Simulation summary

[r2SCAN] Ta2C (P-3m1), Si migration by the vacancy mechanism, on Ta's site, paired with a vacancy of Ta: magnetic moment of Si in the lowest-energy state = 0.0 μ_B, relaxation volume in the lowest-energy state = -2.7 Å^3, d_min(Si-Ta) in the lowest-energy configuration = 2.66 Å, d_min(Si-C) in the lowest-energy configuration = 2.99 Å
[r2SCAN] Al1 C1 V2 (P63/mmc, hexagonal), Si diffusion by exchange with a vacancy, substitutional on the Al site, paired with V_Al: magnetic moment of Si in the lowest-energy state = 0.0 μ_B, relaxation volume in the lowest-energy state = -4.8 Å^3, d_min(Si-V) in the lowest-energy configuration = 2.64 Å, d_min(Si-Al) in the lowest-energy configuration = 2.81 Å
[r2SCAN] Al1 C1 Ti2 (P63/mmc, hexagonal), Si_i diffusion: m_Si at the TS = 0.0 μ_B, relaxation volume ΔV_rel at the transition state = 7.9 Å^3, minimum Si-Al distance at the transition state = 2.32 Å, minimum Si-Ti distance at the transition state = 2.60 Å
[r2SCAN] N1 Ti2 (P42/mnm, tetragonal), Si atom occupying a Ti lattice site: Si site moment, m(Si) = 0.0 μ_B, defect relaxation volume = -0.7 Å^3, minimum Si-N distance = 1.89 Å
[r2SCAN] Zr (P63/mmc, hexagonal), Si_i diffusion: m_Si at the TS = 0.0 μ_B, relaxation volume ΔV_rel at the transition state = 14.4 Å^3, minimum Si-Zr distance at the transition state = 2.55 Å